| crystal | symmetry | system | experiment | theory | remark | result |
|---|---|---|---|---|---|---|
| monoclinic ZrO<sub>2</sub> | - | tin at the zirconium position | - | HSE06 hybrid DFT | the host's gap may be too narrow | transition level above valence band (0/-2) 4.39 eV; transition level below conduction band (0/-2) 0.88 eV |
| vacancy of Zr in free-standing monolayer ZrNCl (β) | - | - | - | r2SCAN+rVV10 | such values missed their lab check | transition level above valence band (+2/+1) 0.00 eV; transition level below conduction band (+2/+1) 2.19 eV; transition level relative to the vacuum level (+2/+1) -6.95 eV; transition level above valence band (+1/0) 0.50 eV; transition level below conduction band (+1/0) 1.69 eV; transition level relative to the vacuum level (+1/0) -6.45 eV |
| α-Al2O3 | R-3c | B on O's site | - | r2SCAN with HSE06 band edges | a charge may not be stable; the host's gap may be too narrow | transition level above valence band (+2/+1) 4.44 eV; transition level below conduction band (+2/+1) 3.67 eV; transition level above valence band (+1/0) 4.61 eV; transition level below conduction band (+1/0) 3.50 eV |
| substitutional Ir on the W site in freestanding 2H-WS<sub>2</sub> monolayer | - | - | - | HSE06 hybrid DFT | such values missed their lab check | transition level above valence band (0/-1) 1.61 eV; transition level below conduction band (0/-1) 0.75 eV; transition level relative to the vacuum level (0/-1) -4.50 eV |
| monoclinic Al<sub>7</sub>BN<sub>8</sub> | Cm, No. 8 | interstitial phosphorus, alloy with an ordered atomic arrangement | - | HSE06 hybrid DFT | a lower state may be missing; the host's gap may be too narrow; this method missed its lab check | transition level above valence band (+3/+1) 2.63 eV; transition level below conduction band (+3/+1) 2.43 eV; transition level above valence band (-1/-3) 4.07 eV; transition level below conduction band (-1/-3) 0.98 eV |
| sinoite (Si<sub>2</sub>N<sub>2</sub>O) | - | vacancy–oxygen complex (V<sub>Si</sub>–O<sub>N</sub>), most stable geometry for each charge state | - | r2SCAN meta-GGA | not checked against measurements | transition level above valence band (0/-1) 1.36 eV; pressure coefficient of the transition level's height above the valence band (0/-1) 17 meV/GPa; pressure coefficient of the transition level's depth below the conduction band (0/-1) 49 meV/GPa |
| BN | F-43m | C on N's site next to a vacancy of B, in its lowest form at each charge | - | r2SCAN meta-GGA | not checked against measurements | transition level above valence band (0/-1) 1.53 eV; pressure coefficient of the transition level's height above the valence band (0/-1) 1 meV/GPa; pressure coefficient of the transition level's depth below the conduction band (0/-1) 3 meV/GPa |
| HfSiO4 | I41/amd | Sn on Hf's site, in its lowest form at each charge | - | HSEsol | not checked against measurements | transition level above valence band (0/-2) 5.29 eV; pressure coefficient of the transition level's height above the valence band (0/-2) 60 meV/GPa; pressure coefficient of the transition level's depth below the conduction band (0/-2) -38 meV/GPa |
| bixbyite In<sub>2</sub>O<sub>3</sub> | - | indium monovacancy, In site surrounded by 6 O atoms averaging 2.19 Å away, m<sub>tot</sub>(q = +2) = 3 μB, m<sub>tot</sub>(q = +1) = 2 μB | - | r2SCAN meta-GGA | the same atoms are lower as another defect; the spin is unsure; one charge would lose its carrier to a band; this method missed its lab check | transition level above valence band (+2/+1) -0.12 eV; transition level below conduction band (+2/+1) 1.79 eV |
| intralayer W interstitial in freestanding monolayer 2H-WSe<sub>2</sub> under 2% biaxial compressive strain | - | - | - | rev-vdW-DF2 | the same atoms are lower as another defect; such values missed their lab check | transition level above valence band (0/-1) 1.71 eV; transition level below conduction band (0/-1) -0.16 eV; transition level relative to the vacuum level (0/-1) -3.53 eV; transition level above valence band (-1/-2) 2.21 eV; transition level below conduction band (-1/-2) -0.67 eV; transition level relative to the vacuum level (-1/-2) -3.02 eV |
| YAG (Y<sub>3</sub>Al<sub>5</sub>O<sub>12</sub>) | Ia-3d, No. 230 | interstitial chlorine | - | DD-RSH-CAM | a lower state may be missing; the host's gap may be too wide; the guest may have taken a host atom's site; this method missed its lab check | transition level above valence band (+3/+2) 1.90 eV; transition level below conduction band (+3/+2) 6.19 eV; transition level above valence band (+2/+1) 2.98 eV; transition level below conduction band (+2/+1) 5.11 eV; transition level above valence band (+1/-1) 4.07 eV; transition level below conduction band (+1/-1) 4.02 eV |
| monoclinic HfO<sub>2</sub> | P2<sub>1</sub>/c, No. 14 | beryllium at the hafnium position | - | r2SCAN with HSE06 band edges | the host's gap may be too narrow; the carriers probably lie mostly on the host's atoms | transition level above valence band (+2/+1) 0.78 eV; transition level below conduction band (+2/+1) 4.90 eV |
| diamond cubic Si | Fd-3m | interstitial As | - | DD-RSH-CAM | a lower state may be missing; this method missed its lab check | transition level above valence band (+1/0) 0.54 eV; transition level below conduction band (+1/0) 0.55 eV; transition level above valence band (0/-1) 0.88 eV; transition level below conduction band (0/-1) 0.21 eV |
| O on an outer site of N in free-standing monolayer MoSi2N4 | - | - | - | HSE06 hybrid DFT | a shallow level, mostly set by the cell's size; depends on the cell's size; such values missed their lab check | transition level above valence band (+1/0) 1.85 eV; transition level below conduction band (+1/0) 0.43 eV; transition level relative to the vacuum level (+1/0) -3.94 eV |
| magnesium oxide MgO | - | silver at the magnesium position, most stable geometry for each charge state | - | r2SCAN meta-GGA | not checked against measurements | transition level above valence band (0/-1) 2.07 eV; pressure coefficient of the transition level's height above the valence band (0/-1) 25 meV/GPa; pressure coefficient of the transition level's depth below the conduction band (0/-1) 37 meV/GPa |
| Sn_In in free-standing monolayer InSe | - | - | - | dielectric-dependent range-separated hybrid r2SCAN | such values missed their lab check | transition level above valence band (+1/0) 2.16 eV; transition level below conduction band (+1/0) 1.02 eV; transition level relative to the vacuum level (+1/0) -4.78 eV; transition level above valence band (0/-1) 2.63 eV; transition level below conduction band (0/-1) 0.54 eV; transition level relative to the vacuum level (0/-1) -4.31 eV |
| zinc-blende SiC | - | gallium at the silicon position, most stable geometry for each charge state | SiC (3C, F-43m): defect level above the valence band = 343 meV (single crystal, for Ga, acceptor, cubic site, photoluminescence) | DD-r2SCAN | not checked against measurements | transition level above valence band (0/-1) 0.45 eV; pressure coefficient of the transition level's height above the valence band (0/-1) 1 meV/GPa; pressure coefficient of the transition level's depth below the conduction band (0/-1) -3 meV/GPa |
| amorphous SiO<sub>2</sub> with one added Mo atom | - | energetically preferred site of each cell, arithmetic mean over cells | - | PBEsol on r2SCAN geometries | not checked against measurements; a learned potential made the glass | transition level above valence band (+3/+2) 0.20 eV |
| interstitial Co in p-OSG (SiCOH), CH3/Si = 2/3 | - | energetically preferred site of each cell, arithmetic mean over cells | - | PBEsol on r2SCAN geometries | not checked against measurements; the glass is a bond-switching model; this method may prefer other sites | transition level above valence band (+1/0) 3.34 eV; transition level above valence band (0/-1) 4.68 eV |
| rhombohedral BaTiO<sub>3</sub> | R3m, No. 160 | interstitial arsenic | - | HSE06 hybrid DFT | a lower state may be missing; an unsure finite-size correction; the host's gap is unsure; this method missed its lab check | transition level above valence band (+5/+3) 1.37 eV; transition level below conduction band (+5/+3) 2.92 eV |
| substitutional Cr on the Se site in freestanding 2H-MoSe<sub>2</sub> monolayer | - | - | - | rev-vdW-DF2 | such values missed their lab check | transition level above valence band (+1/0) 0.08 eV; transition level below conduction band (+1/0) 1.41 eV; transition level relative to the vacuum level (+1/0) -5.45 eV; transition level above valence band (0/-1) 0.98 eV; transition level below conduction band (0/-1) 0.51 eV; transition level relative to the vacuum level (0/-1) -4.55 eV |
| nitrogen substituting for oxygen in amorphous Ga<sub>2</sub>O<sub>3</sub> | - | in place of an O atom that had three Ga nearest neighbors at 1.86, 1.90 and 1.92 Å | - | HSE06 hybrid DFT | a learned potential made the glass; not checked against measurements, and a related check on crystals missed; one site in one model | transition level above valence band (+1/-1) 1.84 eV |
| zinc-blende Ge<sub>0.5</sub>Si<sub>0.5</sub> | - | interstitial zinc | - | HSE06 hybrid DFT | a lower state may be missing; this method missed its lab check | transition level above valence band (+1/0) 0.55 eV; transition level below conduction band (+1/0) 0.55 eV |
| S_Ti in free-standing monolayer TiS<sub>3</sub> | - | - | - | rev-vdW-DF2 | such values missed their lab check | transition level above valence band (0/-1) 1.21 eV; transition level below conduction band (0/-1) -0.91 eV; transition level relative to the vacuum level (0/-1) -4.37 eV |